Computed values

Compound  Space group  Theory  Remark  Result
Cu2ZnSiSeS3  No. 8  r²SCAN  signs depend on the cell's orientation  electro-optical coefficient r31 -0.16 pm/V; electro-optical coefficient r62 -0.12 pm/V; electro-optical coefficient r11 0.03 pm/V; electro-optical coefficient r21 -0.03 pm/V
lithium pyrosilicate  No. 113  r²SCAN  signs depend on the cell's orientation  electro-optical coefficient r41 -0.10 pm/V; electro-optical coefficient r63 -0.07 pm/V